AMSET without the carriers' screening of phonons (r²SCAN's bands fitted to HSE06's, with spin-orbit coupling) predicts that rhombohedral Ge3SiTe6 [R3] (temperature: 600, bands: hse06, carriers: electrons, doping: 19) has a polar optical phonon (POP) fraction of intrinsic electron scattering at 600 K of 80 %, a polar optical phonon scattering rate of electrons in the pure crystal at 600 K of 36.2 per ps and a Seebeck coefficient calculated with AMSET at 600 K and an electron concentration of 10¹⁹ cm⁻³ of -432 μV/K.
AMSET without the carriers' screening of phonons (r²SCAN's bands fitted to HSE06's, with spin-orbit coupling) gives tetragonal Cu4CdZnSn2S8 [P-42m] a polar optical phonon (POP) fraction of intrinsic electron scattering at 600 K of 93 %, a ratio of the maximum n-type power factor along the best axis to the worst-axis power factor at the same carrier concentration (AMSET, 600 K) of 1.0, a maximum n-type power factor along the best axis at 600 K (AMSET) of 7.8 μW/(cm K²), an electron conductivity σ_n at 600 K (10¹⁹ electrons/cm³, AMSET) of 230 S/cm and an AMSET-calculated mobility at 600 K for an electron concentration of 10¹⁹ cm⁻³ of 144 cm²/(V s).
AMSET without the carriers' screening of phonons (r²SCAN's bands fitted to HSE06's, with spin-orbit coupling) gives orthorhombic Sr3LuBi3 [Pnma] a polar optical phonon (POP) fraction of intrinsic electron scattering at 600 K of 94 %, a ratio of the maximum n-type power factor along the best axis to the worst-axis power factor at the same carrier concentration (AMSET, 600 K) of 3.7, a maximum n-type power factor along the best axis at 600 K (AMSET) of 8.6 μW/(cm K²), an electron conductivity σ_n at 600 K (10¹⁹ electrons/cm³, AMSET) of 15 S/cm and an AMSET-calculated mobility at 600 K for an electron concentration of 10¹⁹ cm⁻³ of 9 cm²/(V s).
AMSET without the carriers' screening of phonons (r²SCAN's bands fitted to HSE06's, with spin-orbit coupling) predicts that emplectite BiCuS2 has a polar optical phonon (POP) fraction of intrinsic electron scattering at 600 K of 90 %, a ratio of the maximum n-type power factor along the best axis to the worst-axis power factor at the same carrier concentration (AMSET, 600 K) of 17.0, a maximum n-type power factor along the best axis at 600 K (AMSET) of 59.9 μW/(cm K²), an electron conductivity σ_n at 600 K (10¹⁹ electrons/cm³, AMSET) of 15 S/cm and an AMSET-calculated mobility at 600 K for an electron concentration of 10¹⁹ cm⁻³ of 9 cm²/(V s).
AMSET without the carriers' screening of phonons (r²SCAN's bands fitted to HSE06's, with spin-orbit coupling) predicts that rhombohedral PdBr2 [R-3] has a polar optical phonon (POP) fraction of intrinsic electron scattering at 600 K of 88 %, a ratio of the maximum n-type power factor along the best axis to the worst-axis power factor at the same carrier concentration (AMSET, 600 K) of 1.5, a maximum n-type power factor along the best axis at 600 K (AMSET) of 7.0 μW/(cm K²), an electron conductivity σ_n at 600 K (10¹⁹ electrons/cm³, AMSET) of 3 S/cm and an AMSET-calculated mobility at 600 K for an electron concentration of 10¹⁹ cm⁻³ of 2 cm²/(V s).
AMSET without the carriers' screening of phonons (r²SCAN's bands fitted to HSE06's, with spin-orbit coupling) gives Ag2BeGeTe4 [I-4] (temperature: 600, bands: hse06, carriers: electrons, doping: 19) a polar optical phonon (POP) fraction of intrinsic electron scattering at 600 K of 83 %, a polar optical phonon scattering rate of electrons in the pure crystal at 600 K of 34.3 per ps and a Seebeck coefficient calculated with AMSET at 600 K and an electron concentration of 10¹⁹ cm⁻³ of -301 μV/K.
AMSET without the carriers' screening of phonons (r²SCAN's bands fitted to HSE06's, with spin-orbit coupling) predicts that monoclinic Sb2Te3 [C2/m] (temperature: 600, bands: hse06, carriers: electrons, doping: 19) has a polar optical phonon (POP) fraction of intrinsic electron scattering at 600 K of 90 %, a polar optical phonon scattering rate of electrons in the pure crystal at 600 K of 58.9 per ps, an electron conductivity σ_n at 600 K (10¹⁹ electrons/cm³, AMSET) of 184 S/cm and a Seebeck coefficient calculated with AMSET at 600 K and an electron concentration of 10¹⁹ cm⁻³ of -313 μV/K.
AMSET (r²SCAN's bands fitted to HSE06's, with spin-orbit coupling) gives pyrite-type PtP2 [Pa-3] (temperature: 600, bands: hse06, carriers: electrons, doping: 21) a polar optical phonon (POP) fraction of intrinsic electron scattering at 600 K of 80 %, a polar optical phonon scattering rate of electrons in the pure crystal at 600 K of 16.5 per ps and an AMSET-calculated thermoelectric power at 600 K with 10²¹ conduction electrons/cm³ of -104 μV/K.
AMSET without the carriers' screening of phonons (r²SCAN's bands fitted to HSE06's, with spin-orbit coupling) gives tetragonal Ce2CdN2Se2 [P42/nmc] a polar optical phonon (POP) fraction of intrinsic electron scattering at 600 K of 88 %, a ratio of the maximum n-type power factor along the best axis to the worst-axis power factor at the same carrier concentration (AMSET, 600 K) of 9.5, a maximum n-type power factor along the best axis at 600 K (AMSET) of 1.8 μW/(cm K²), an electron conductivity σ_n at 600 K (10¹⁹ electrons/cm³, AMSET) of 0.00 S/cm and an AMSET-calculated mobility at 600 K for an electron concentration of 10¹⁹ cm⁻³ of 0.0 cm²/(V s).
AMSET without the carriers' screening of phonons (r²SCAN's bands fitted to HSE06's, with spin-orbit coupling) gives orthorhombic NaAlSb4 [Pnma] (temperature: 600, bands: hse06, carriers: electrons, doping: 19) a polar optical phonon (POP) fraction of intrinsic electron scattering at 600 K of 85 %, a polar optical phonon scattering rate of electrons in the pure crystal at 600 K of 62.4 per ps, an electron conductivity σ_n at 600 K (10¹⁹ electrons/cm³, AMSET) of 79 S/cm and a Seebeck coefficient calculated with AMSET at 600 K and an electron concentration of 10¹⁹ cm⁻³ of -353 μV/K.
AMSET without the carriers' screening of phonons (r²SCAN's bands fitted to HSE06's, with spin-orbit coupling) predicts that Pb5Bi4Sn2Te13 [P-1] (temperature: 600, bands: hse06, carriers: electrons, doping: 19) has a polar optical phonon (POP) fraction of intrinsic electron scattering at 600 K of 92 %, a polar optical phonon scattering rate of electrons in the pure crystal at 600 K of 94.6 per ps and a Seebeck coefficient calculated with AMSET at 600 K and an electron concentration of 10¹⁹ cm⁻³ of -275 μV/K.
AMSET without the carriers' screening of phonons (r²SCAN's bands fitted to HSE06's, with spin-orbit coupling) predicts that tetragonal Tl2InGaTe4 [P4/nbm] has a polar optical phonon (POP) fraction of intrinsic electron scattering at 600 K of 97 %, a ratio of the maximum n-type power factor along the best axis to the worst-axis power factor at the same carrier concentration (AMSET, 600 K) of 1.6, a maximum n-type power factor along the best axis at 600 K (AMSET) of 24.5 μW/(cm K²), an electron conductivity σ_n at 600 K (10¹⁹ electrons/cm³, AMSET) of 33 S/cm and an AMSET-calculated mobility at 600 K for an electron concentration of 10¹⁹ cm⁻³ of 21 cm²/(V s).